H₂S adsorbed on Cl-terminated Si(100)-(2×1) with one Cl per dimer atom, associative (non-dissociative) adsorption at 0.85 nm⁻²
functional: r2SCAN+rVV10
shortest adsorbate-surface H(ads)···Cl(surf) contact (non-bonded): 3.03 angstrom
largest change in S–H bond distance upon adsorption: 0.001 angstrom